Calculated properties

Q: What does r2SCAN give for monoclinic W6Si3C2N (P2)?
A: The mean distance from N to its 6 nearest neighbours is 2.186 Å and the mean distance from C to its 6 nearest neighbours is 2.182 Å.